Computed values

formula & space group & method & result \\
\hline
LaGaGe & P$\bar{3}$m1, No. 164 & the RPA on formation and cohesion (on PBEsol's orbitals) & formation energy E$_{f}$ at the RPA level -0.80 eV/atom \\
Tl2PbMo2O8 & R-3m & DFT (r2SCAN) & formation energy from the elements -1.8 eV/atom \\
CaNi$_{5}$ & P6/mmm, No. 191 & DFT (r2SCAN) & maximum local magnetic moment 0.62 Bohr magnetons; magnetization 0.37 T; magnitude of the spin polarization at the Fermi level 69 % \\
Ba2SrY4O9 & R3c & BEEF-vdW & net magnetic moment μ 0.0 Bohr magnetons per atom \\
Ti$_{4}$Co$_{9}$Be$_{5}$ & P$\bar{3}$m1, No. 164 & DFT (r2SCAN) & net magnetic moment μ 0.0 Bohr magnetons per atom \\
LaRhZn2 & Cmcm & DFT (r2SCAN) & V/N 20 Å3/atom \\
LiNiAsO$_{4}$ & Cmcm, No. 63 & r2SCAN+U & formation energy from the elements -1.7 eV/atom \\
LiMg$_{3}$S$_{2}$Br$_{3}$ & P3m1, No. 156 & r2SCAN+rVV10 & V/N 22 Å3/atom \\
Ti$_{3}$FeB$_{5}$ & P$\bar{3}$m1, No. 164 & DFT (r2SCAN) & V/N 10 Å3/atom \\
La$_{2}$TaSbO$_{8}$ & P2, No. 3 & hybrid DFT (HSE06) & formation energy from the elements -2.9 eV/atom \\
Ti$_{5}$SnS$_{4}$ & R$\bar{3}$m, No. 166 & DFT (PBE) & density ρ 5.06 g/cm^3; formation energy ΔE$_{cp}$ relative to the most competing phases 77 meV/atom; cohesion energy 5.37 eV/atom; N(E$_{F}$) 0.81 per eV per atom \\
Co$_{5}$Se$_{6}$ & R$\bar{3}$, No. 148 & DFT (r2SCAN) & net magnetic moment μ 0.1 Bohr magnetons per atom \\